FeGaF5 (#12) was studied in r2SCAN+U, where its largest atomic moment equals 3.40 μB and its magnetisation equals 0.00 T.
Within rev-vdW-DF2, LiMgBN2 (#119) is found to have a density of 1.83 g/cm³ and an energy above competing phases of 1 meV/atom. Experimentally, LiMgBN2 (tetragonal) has a density of 1.81 g/cm³ (X-ray density).
Re2Al (#139) was studied in Meep, on r2SCAN, where its contrast of the mask's dense lines equals 92.1 % and its mask's difference in best focus between two pitches equals 8.4 nm.
Within r²SCAN, the (10-14) surface plane of MgNiO2 (#166) is found to have a surface energy of 1.11 J/m2.
CO2 (#205) was studied in HSE06+D3, where its calculated least direct gap equals 8.63 eV, its density equals 1.61 g/cm³ and its energy above competing phases equals -207 meV/atom. Experiment gives it a density of 1.6 g/cm³ (solid, solid CO2, low temperature).
Within r²SCAN, Hf4AlC2 (#63) is found to have a volume of 15.9 Å³/atom.
Re6OsIr (#187) was studied in r²SCAN, where its density equals 21.47 g/cm³, its energy above competing phases equals 6 meV/atom, its cohesive energy equals 7.71 eV/atom and its states at Fermi level equals 0.65 per eV per atom.
The (010) surface of SnGeAs3P (P2) was studied in r²SCAN, where its surface energy equals 0.08 J/m2.